Calculated properties

S-for-Rh substitution at the Σ5 (310)[001] symmetric tilt grain boundary in RhAl of CsCl type, substituted for Rh where the boundary is most open, one solute atom per 0.84 nm² of grain boundary / r2SCAN (remark: not checked against measurements; the solute relaxes over 1 Å off that site) / segregation energy from a substitutional site in bulk RhAl (negative if bound): -2.00 eV
Te-doped tetragonal Hf0.5Zr0.5O2 (P42/nmc) with 6.25% of the cation sites substituted, zero stress, one Hf15Zr15Te2O64 special quasirandom structure (SQS) / r2SCAN (remark: the same calculation in r2SCAN+rVV10 missed its lab check) / energy relative to the polar Pca21 phase: 68.1 meV per formula unit
CH adsorbed on Co/Si-terminated CoSi2(110), supercell area of 1.21 nm² / rev-vdW-DF2 (remark: the surface itself rearranges; lies above a mixture of thinner and denser layers in rev-vdW-DF2) / work function (7.4 per nm²): 4.15 eV / mean Bader charge per adsorbate (7.4 per nm²): -1.62 e
NiO(acac)(ads) → NiO(ads) + acac(ads) on Ni(111), acac: acetylacetonate / rev-vdW-DF2 (remark: this method puts whole depositions too far uphill) / reaction energy (each species adsorbed separately): 0.63 eV
CH3* + O* → CH2* + OH* step on the (111) surface of Cu / rev-vdW-DF2 / C-H distance in the transition state (breaking bond): 1.43 Å / H-O distance in the transition state (forming bond): 1.25 Å / magnitude of the transition state's imaginary frequency (rigid slab): 1563 cm-1 / net Bader charge on the adsorbate in the transition state: -1.15 e / zero-point correction to the forward barrier: -0.15 eV
bare (0001)-oriented ruthenium surface, N atom (bonded to 2 N, and to Ru of the surface) of intact adsorbed benzotriazole, adsorbed at a surface density of 0.99 × 10¹⁴ per cm² / PBEsol ΔSCF on r2SCAN+rVV10 geometries (remark: its lab check passed, but had no case like this) / core-level N 1s binding energy (from the Fermi level, calibrated to one measured line): 399.40 eV
defective SrTiO3 in the perovskite structure with 2 H_int and 1 strontium vacancy per 8-formula-unit cell, 0 K clamped monodomain response, lowest-energy atomic arrangement found, zero-stress geometry in Pm, axes apc ≤ bpc ≤ cpc / r2SCAN+rVV10 with PBEsol's Born charges and ε∞ (remark: this method missed its lab check; the cell is polar, so this may be a frozen ferroelectric's response; omits the quantum motion that keeps real SrTiO3 non-polar) / lowest principal static permittivity: 35.7 / middle principal static permittivity: 109 / highest principal static permittivity: 182
SiCH3 on the Al-terminated (001) surface of θ-phase CuAl2 / rev-vdW-DF2 / shortest bond from adsorbate Si to surface Al: 2.46 Å / C-H bond length within the adsorbate: 1.10 Å / C-Si bond length within the adsorbate: 1.90 Å